Formula  Space group  Case  Functional  Remark  Result
GaAl₃N₂P₂  Pm  uniaxial strain ∥ [001]: +1.5%  r²SCAN  -  unit-cell edge length a 5.652 Å; lattice constant b 3.452 Å; unit cell dimension c 6.147 Å; calculated density 3.332 g cm⁻³; mean NN distance 2.036 Å; shortest P nearest-neighbour distance 2.285 Å
Sr₅SSe₄  I4/mmm  pressure: 4 GPa  r²SCAN  -  unit-cell edge length a 4.299 Å; unit cell dimension c 30.38 Å; calculated density 4.651 g cm⁻³; mean NN distance 3.013 Å; shortest S nearest-neighbour distance 2.972 Å; longest S bond length in the first coordination shell 3.040 Å
Ag₂ZrCl₆  R-3  +1% (0001) biaxial strain  r2SCAN+D3(BJ)  -  unit-cell edge length a 6.651 Å; unit cell dimension c 17.35 Å; calculated density 3.895 g cm⁻³; mean NN distance 2.503 Å; shortest Zr nearest-neighbour distance 2.477 Å; longest Zr bond length in the first coordination shell 2.477 Å
In3Ga3Sb2P4  Cm  +1.6% biaxial strain in the (001) plane  r²SCAN  -  unit-cell edge length a 15.84 Å; lattice constant b 4.218 Å; unit cell dimension c 9.721 Å; calculated density 4.895 g cm⁻³; mean NN distance 2.486 Å; shortest Sb nearest-neighbour distance 2.619 Å
Ga₆AlP₃As₄  R3m  -  r²SCAN  -  unit-cell edge length a 3.942 Å; unit cell dimension c 67.64 Å; calculated density 4.585 g cm⁻³; mean NN distance 2.399 Å
CuAgSe₄O₁₀  P-1  -  rVV10  -  unit-cell edge length a 5.416 Å; lattice constant b 6.677 Å; unit cell dimension c 7.605 Å; calculated density 4.508 g cm⁻³; mean NN distance 1.777 Å
SrPd₂In  R-3m  -  r²SCAN  -  unit-cell edge length a 4.629 Å; unit cell dimension c 15.51 Å; calculated density 7.189 g cm⁻³; mean NN distance 2.806 Å
Zr₂CrMn₂Fe  C2/m  -  r²SCAN  doubtful  unit-cell edge length a 8.684 Å; lattice constant b 5.253 Å; unit cell dimension c 5.036 Å; calculated density 6.962 g cm⁻³; mean NN distance 2.670 Å; lattice parameter β (conventional cell) 123.8 °